{"formula": "SnPt3Te8", "sg": "P-3m1", "xc": "r2SCAN-L", "density of states within about 0.4 eV of the Fermi energy [states/eV per atom]": 0.315}